formula  symmetry  case  functional  remark  surface formation energy [J/m2]
lanthanum aluminum tungsten oxide (LaAlWO6)  No. 149  (11-20) surface plane, 10.1 Å slab  SCAN+rVV10  doubtful: it includes the strain energy of another functional's geometry  1.32
NbMnIrAl  F-43m  (110) surface, 6.4 Å film  HSE06  doubtful: it includes the strain energy of another functional's geometry  1.65
YSc4Hf intermetallic  No. 38  (110) surface plane, 8.3 Å slab  r2SCAN  doubtful: it includes the strain energy of another functional's geometry  1.44
NiAgCu2 intermetallic  No. 160  (11-20) surface plane, 6.6 Å slab  MACE-MPA-0 (machine-learned potential)  -  1.20
Sc3RuAl3Sn2 intermetallic  No. 189  (10-10) surface plane, 6.0 Å slab  PBEsol  -  1.27
Zr4SnC2Se  No. 187  (11-20) surface plane, 6.8 Å slab  HSE03  doubtful: it includes the strain energy of another functional's geometry  2.07
FePtCu intermetallic  No. 44  (100) surface plane, 5.4 Å slab  EAM (force field)  -  2.53
RbO2F2  C2/m  (100) surface, 13.3 Å film  r2SCAN  doubtful: it includes the strain energy of another functional's geometry  -0.05
chromium nitride (Cr3N)  No. 182  (11-20) surface plane, 9.2 Å slab  r2SCAN  -  3.00
Ti2Ni intermetallic  No. 63  (010) surface plane, 8.6 Å slab  SevenNet-0 (machine-learned potential)  -  1.74
Fe2Si  P-62m  (10-10) surface, 11.1 Å film  PET-OMat-S (machine-learned potential)  -  2.18
Ag2Cr2SnS6  C2/m  (010) surface, 10.7 Å film  MACE-MPA-0 (machine-learned potential)  -  0.45
Mg4NiO5  C2/m  (100) surface, 4.3 Å film  PBEsol+SOC  doubtful: it includes the strain energy of another functional's geometry  3.14
Fe4PdNi7  P-1  (001) surface, 12.3 Å film  PBEsol  -  2.50
Co2CuAl3 intermetallic  No. 123  (101) surface plane, 13.4 Å slab  BLYP  doubtful: it includes the strain energy of another functional's geometry  1.54
ZrNi2Sn intermetallic  No. 194  (10-10) surface plane, 7.3 Å slab  HSE06  doubtful: it includes the strain energy of another functional's geometry  2.13
Zr4PdAg intermetallic  No. 123  (110) surface plane, 9.3 Å slab  EAM (force field)  -  1.42
SrMg5In6 intermetallic  No. 65  (010) surface plane, 7.1 Å slab  PET-OMat-S (machine-learned potential)  -  0.56
V3Cr2Ru intermetallic  No. 123  (101) surface plane, 8.3 Å slab  PBEsol  -  3.48
RuIr3 intermetallic  No. 123  (110) surface plane, 7.6 Å slab  mBEEF  doubtful: it includes the strain energy of another functional's geometry  3.30
MoIr2Al intermetallic  No. 123  (110) surface plane, 4.0 Å slab  WC  doubtful: it includes the strain energy of another functional's geometry  2.90
ScRu2Bi intermetallic  No. 225  (110) surface plane, 4.5 Å slab  HSE12s+SOC  doubtful: it includes the strain energy of another functional's geometry  1.64
ScTi3In3 intermetallic  No. 176  (0001) surface plane, 4.7 Å slab  PET-MAD-S 1.6 (machine-learned potential)  -  1.23
sodium praseodymium sulfide (NaPrS2)  No. 166  (11-20) surface plane, 4.1 Å slab  PBEsol  -  0.70